Compound; Space group; Theory; Long-wavelength refractive index; Electronic contribution to the dielectric constant; RI at 589 nm; Optical birefringence (λ → ∞); Δn(589 nm); Direct absorption edge (α = 1 μm⁻¹) [eV]
Cs₅Tc₂N₆; C2/c; r2SCAN+rVV10 shifted to the HSE06 gap; 2.17; 4.72; 2.35; 0.224; 0.413; 1.46
La2PH2I; P-3m1; r2SCAN shifted to the HSE06 gap; 2.78; 7.70; 3.21; 0.020; 0.051; 2.28
Cd₃PI₂Cl; Pm; r2SCAN+rVV10 shifted to the HSE06 gap; 2.21; 4.88; 2.39; 0.031; 0.074; 2.29
Bi₄SiSe₇; P-3m1; r2SCAN+rVV10 shifted to the HSE06 gap; 4.43; 19.6; 5.64; 0.214; 0.230; 1.22